DFT results

clean (111) surface of palladium, surface Pd atom (bonded to 9 Pd, and to Cl of the adsorbate; level with the adsorbate-free surface's top heavy atom; one of 2 alike) beside reacted HCl (split into Cl (on Pd) and H (on Pd)), at a coverage of 0.95/nm²; PBEsol ΔSCF on r²SCAN+rVV10 geometries (remark: other products may be lower); Pd 3d5/2 binding energy (referenced to the Fermi level, calibrated to one measured line): 335.01 eV; Pd 3d5/2 CLS relative to the substrate component: -0.07 eV